Simulation summary

ordered YHf$_{0.5}$Ti$_{0.5}$NO$_2$ (space group No. 5) / r2SCANh+SOC / atomic volume 12.2 A^3/atom
TiWS$_2$Te$_2$ (space group No. 187), -1% uniaxial strain along [11-20] / HSE06 hybrid DFT (remark: doubtful: the cells may be in different spin or electronic states, so their differences needn't come from the stated change) / net spin moment 0.02 Bohr magnetons per atom
Zr$_3$CN$_2$ (space group No. 164), on the lattice of Ti3CN2 / r2SCAN meta-GGA / N(E) within ~0.2 eV of E$_F$ 0.239 states/eV per atom / Drude plasma energy ħω_p averaged over directions 8.491 eV / ab-plane unscreened plasma frequency 8.427 eV / ω$_p$ ∥ c 8.617 eV / ρ × λ (directional average) 7.446 10⁻¹⁶ Ω m² / ab-plane ρ × λ 7.555 10⁻¹⁶ Ω m²
Pt$_4$P$_3$N$_5$ (space group No. 146) / optB86b-vdW (remark: doubtful: it includes the strain energy of another functional's geometry) / formation energy per atom -0.10 eV per atom